{"formula": "bare Cu(111)", "case": "surface Cu atom (bonded to 9 Cu, and to 2 C of the adsorbate; 0.1 Å above the adsorbate-free surface's top heavy atom) beside intact adsorbed hexafluoroacetylacetone (enol), coverage 1.14 per nm²", "xc": "r2SCAN ΔSCF on r2SCAN+rVV10 geometries", "remark": "its lab check passed, but had no case like this", "Cu 2p3/2 binding energy (referenced to the Fermi level, calibrated to one measured line) [eV]": 932.83, "ΔBE(Cu 2p3/2) vs. the substrate peak [eV]": 0.02, "initial-state Cu 2p3/2 chemical shift referenced to the substrate signal [eV]": 0.00, "final-state term of ΔE_B(Cu 2p3/2) relative to the substrate peak [eV]": 0.02}